Calculated properties

With DFT-r2SCAN, we obtain for ZrSF2 (space group P4/mmm) (remark: doubtful) a volume per atom of 21.3 Å³ per atom.

With DFT-PBEsol, we obtain for ScIrSb (space group P-62m) a mass density of 10.68 g cm⁻³, a mean NN distance of 2.721 Å, a lattice constant a of 6.756 Å, a c lattice constant of 4.237 Å and an average nearest-neighbor distance at the 9-coordinate Sb site of 2.797 Å.

Calculations on GaB3N2As2 (space group P3m1) with DFT (LDA) yield a volume per atom of 12.2 Å³ per atom.

With DFT-PBEsol, we obtain for Ag2CuSn (space group Pmn2_1) (P = 20 GPa) a lattice constant a of 4.435 Å, a unit-cell parameter b of 4.781 Å, a c lattice constant of 5.566 Å, a mass density of 11.20 g cm⁻³, a mean NN distance of 2.701 Å and a shortest Sn–X distance (X in the first shell) of 2.696 Å.

Calculations on NiAuSn8 (space group C222) ((001) in-plane biaxial strain of -2%) with DFT (LDA) yield a mean in-plane stress (negative in compression) of -3.425 GPa.

Calculations on CoPd3 (space group P4/mmm) with DFT (LDA) yield a near-Fermi-level density of states (DOS, window half-width ≈ 0.2 eV) of 1.668 states/eV per atom, an average Fermi velocity of 1.987 10⁵ m/s, a spin polarization near E_F of -49.97 % and a maximum site-projected spin moment of 1.966 μB. In experiments on CoPd3 (phase not stated), the ordered moment is 2 μB (for Co, neutron diffraction).

Calculations on ScGa2BP4 (space group Pm) with DFT-PBE (remark: doubtful) yield an electron effective mass m* of 0.48 m_0.

With revPBE, we obtain for Au2TiMoO6 (space group P4/mmm) a calculated E_gap of 0.00 eV.

With DFT-PBE, we obtain for eitelite Na2MgC2O6 (remark: doubtful) a harmonic mean of the directional hole effective masses of 7.016 m_0.

Calculations on tetragonal Nb4N3 ((001) in-plane biaxial strain of +3%) with DFT-PBEsol yield a lattice constant a of 4.490 Å, a c lattice constant of 8.469 Å, a mass density of 8.044 g cm⁻³, a mean NN distance of 2.133 Å, a shortest Nb–X distance (X in the first shell) of 2.117 Å and a maximum first-shell Nb–neighbour separation r_max of 2.246 Å. When unstrained Nb4N3 (γ, I4/mmm) is measured, a = 4.386, c = 8.683 Å. When unstrained NbN0.75 (alloy, tetragonal, I4/mmm) is measured, the density is 8.32 g/cm³ (300 K, 42.9 at.% N).

Calculations on CdI2-type MgI2 (space group P-3m1) (+2.4% biaxial strain in the (0001) plane, other dimensions held) with vdW-DF2 yield an electron effective mass m* of 0.26 m_0.

With DFT-r2SCAN, we obtain for Ba2ScTaO6 (space group P4/mmm) ((001) in-plane biaxial strain of -3.6%) (remark: doubtful) a harmonic mean of the directional hole effective masses of 1.587 m_0.